DFT results

| crystal | symmetry | functional | N(E) within ~0.4 eV of EF [states/eV per atom] |
|---|---|---|---|
| ordered WGe0.5Si0.5O4 | P3m1 | DFT (r2SCAN) | 0.232 |
| GeSi11C2 | R3m | GFN1-xTB (tight binding) | 0.121 |
| GeScGa3Te7 | P3m1 | DFT (LDA) | 0.374 |
| SbB2N3 | Cmc21 | DFT (PBEsol) | 0.179 |